First-principles data

We ran PBEsol on HSE06 geometries on a Si dangling bond (backed by three Si, a centre of the Pb family) (charge -1; 0.7 Å into the Si from the interface; nearest its centre are Si at 0.0 Å, Si at 2.3 Å and Si at 2.3 Å) in a stack of SiO₂ film on the Si(001) substrate in model 3 (remark: atoms' shifts narrowly missed their lab check; one small model of the interface) and found that its initial-state Si 2p binding-energy shift caused by the defect (one atom 0.0 Å from the defect's centre) is -1.07 eV, its initial-state Si 2p binding-energy shift caused by the defect (one atom 2.3 Å from the defect's centre, the lower in value of 2 sorts there) is -0.61 eV, its initial-state Si 2p binding-energy shift caused by the defect (one atom 2.3 Å from the defect's centre, the higher in value of 2 sorts there) is -0.50 eV, its initial-state Si 2p binding-energy shift caused by the defect (one atom 2.4 Å from the defect's centre) is -0.48 eV, its initial-state O 1s binding-energy shift caused by the defect (one atom 3.1 Å from the defect's centre) is -0.56 eV and its initial-state O 1s binding-energy shift caused by the defect (one atom 3.5 Å from the defect's centre, the lower in value of 2 sorts there) is -0.55 eV.